Calculated properties

crystal & symmetry & theory & mean atomic volume [Å³ per atom] \\
\hline
trigonal CdHgTe$_2$ & P3m1, #156 & PET-OMAD-S (machine-learned potential) & 34.4 \\
trigonal NiCuRu & P3m1, #156 & DFT-LDA & 11.6 \\